NiZnSn$_2$ (P$\bar{3}$m1, #164), (11$\bar{2}$0)-oriented surface, film thickness 6.2 Å by DFT (PBEsol) => surface energy 1.0 J/m2
CuGaS$_2$ (R$\bar{3}$m, #166), Hg dopant on a Ga site, 1 out of 7 by vdW-DF (remark: doubtful: it includes the strain energy of another functional's geometry) => substitution energy 1.2 eV
ordered AlTe$_{0.5}$Se$_{0.5}$ (R3m, #160), ultrathin sheet, 2-layer stack by DFT (LDA) => cleavage energy 0.1 J/m2
LaIrSi3 (I4mm), (100) surface, 8.6 Å film by DFT (r2SCAN) (remark: doubtful: it includes the strain energy of another functional's geometry) => surface energy 1.3 J/m2
Co$_3$Au (Pm$\bar{3}$m, #221), (111)-oriented surface, film thickness 8.4 Å by DFT (PBE) => largest spin moment on one atom 1.879 μB
ordered GeS$_{0.5}$Se$_{0.5}$, Bi dopant on a Ge site (next to 2 S and 1 Se) in a sheet, 1 out of 16 by DFT (r2SCAN) (remark: doubtful) => work function 3.4 eV
SrAgCoAs2 (P4/nmm) by DFT (PBE) => lattice constant a 4.367 Å, lattice constant c 10.21 Å, density 6.894 g/cm³, mean distance to the nearest neighbour 2.626 Å, shortest distance between two atoms 2.352 Å
CoNiAl$_2$ (I4/mmm, #139) by EAM (force field) => shear modulus (Hill average) 89.70 GPa, Young's modulus (Hill average) 226.0 GPa, elastic constant C11 292.0 GPa, elastic constant C12 61.18 GPa, elastic constant C13 111.5 GPa, elastic constant C33 257.8 GPa